Simulation summary

r2SCAN meta-GGA run on CdGe0.125Si0.875P2 in I-42d, no. 122, random-alloy phase finished: mixing energy = 0.5 meV/atom, interaction parameter = 0.018 eV per shared site, density = 4.04 g/cm³, volume above Vegard's law = 0.0 %
r2SCAN meta-GGA run on La0.25Y0.75ScO3 in Pnma, no. 62, random-alloy phase finished: mixing energy = 8.9 meV/atom, interaction parameter = 0.239 eV per shared site, density = 5.15 g/cm³, volume above Vegard's law = 0.2 %
r2SCAN+U run on Y0.75Gd0.25TiO3 in Pnma, no. 62, random-alloy phase finished: mixing energy = 0.5 meV/atom, interaction parameter = 0.012 eV per shared site, net spin moment = 0.15 μB/atom, density = 5.74 g/cm³, volume above Vegard's law = 0.0 %
r2SCAN meta-GGA run on Al2.5Co1.5C3 in R-3m, no. 166, random-alloy phase (remark: One of its two starts of the spins gave no result, and may have been far lower, so its energies are only upper limits) finished: mixing energy = 209.7 meV/atom, interaction parameter = 1.566 eV per shared site, density = 4.23 g/cm³, volume above Vegard's law = 2.1 %
r2SCAN meta-GGA run on HfRh0.733Co0.267 in Pm-3m, random alloy finished: mixing energy = 1.1 meV/atom, interaction parameter = 0.012 eV per shared site, net spin moment = 0.22 μB/atom, density = 13.21 g/cm³, volume above Vegard's law = 0.5 %
r2SCAN+rVV10 run on Cu0.9Ag0.1GaTe2 in I-42d, random alloy finished: mixing energy = 2.6 meV/atom, interaction parameter = 0.114 eV per shared site, density = 5.99 g/cm³, volume above Vegard's law = 0.0 %
r2SCAN meta-GGA run on Ba0.35Ca0.65MoO4 in I41/a, random alloy finished: mixing energy = 22.5 meV/atom, interaction parameter = 0.593 eV per shared site, density = 4.54 g/cm³, volume above Vegard's law = 0.3 %
r2SCAN+rVV10 run on CuGaTe1.792Se0.208 in I-42d, random alloy finished: mixing energy = 6.5 meV/atom, interaction parameter = 0.139 eV per shared site, density = 5.97 g/cm³, volume above Vegard's law = 0.0 %
r2SCAN+rVV10 run on Pb0.233Sc0.767S in Cm, no. 8, random-alloy phase (remark: The cell didn't keep the structure that is given, since its atoms moved up to 2.8 Å from their sites, the atoms of one kind of site moved 0.88 Å together and it was strained by 17%, so its values are those of a distorted form) finished: mixing energy = 28.6 meV/atom, interaction parameter = 0.320 eV per shared site, density = 4.39 g/cm³, volume above Vegard's law = 18.6 %
r2SCAN+rVV10 run on Pb0.938Cr0.062S in Fm-3m, random alloy finished: mixing energy = 28.5 meV/atom, interaction parameter = 0.973 eV per shared site, density = 7.41 g/cm³, volume above Vegard's law = 1.0 %
r2SCAN meta-GGA run on Al0.75Ga0.25N in P63mc, no. 186, random-alloy phase finished: mixing energy = 3.3 meV/atom, interaction parameter = 0.035 eV per shared site, density = 4.03 g/cm³, volume above Vegard's law = 0.1 %
r2SCAN meta-GGA run on Ta0.476V1.524C in P-3m1, no. 164, random-alloy phase finished: mixing energy = 42.8 meV/atom, interaction parameter = 0.354 eV per shared site, density = 8.40 g/cm³, volume above Vegard's law = 1.2 %
r2SCAN meta-GGA run on CaLu0.5Al1.5O4 in Pnma, no. 62, random-alloy phase finished: mixing energy = 60.3 meV/atom, interaction parameter = 1.125 eV per shared site, density = 5.33 g/cm³, volume above Vegard's law = 0.7 %
r2SCAN meta-GGA run on Sn0.881Ti0.119O2 in P42/mnm, no. 136, random-alloy phase finished: mixing energy = 11.8 meV/atom, interaction parameter = 0.336 eV per shared site, density = 6.62 g/cm³, volume above Vegard's law = 0.1 %
r2SCAN+rVV10 run on Sb1.25Cr0.75S3 in P1, no. 1, random-alloy phase (remark: The cell didn't keep the structure that is given, since its atoms moved up to 1.1 Å from their sites, so its values are those of a distorted form) finished: mixing energy = 37.8 meV/atom, interaction parameter = 0.403 eV per shared site, net spin moment = 0.45 μB/atom, density = 4.30 g/cm³, volume above Vegard's law = -1.7 %
r2SCAN meta-GGA run on NiAl0.733Ga0.267 in Pm-3m, random alloy finished: mixing energy = -1.5 meV/atom, interaction parameter = -0.015 eV per shared site, density = 6.84 g/cm³, volume above Vegard's law = -0.1 %